Simulation summary

[HSE06-D3(BJ)//r²SCAN+rVV10] a-WO₃ with 4.1 OH/nm² (W native oxide model), reaction Hf(OiPr)4 → Hf(OiPr)3* + OiPr* (Hf(OiPr)4 = tetraisopropoxohafnium), slab cell with a surface area of 1.46 nm² (remark: not checked against measurements; one patch of a glass that a learned potential made): reaction energy before product desorption, relative to the separated reactants = -1.72 eV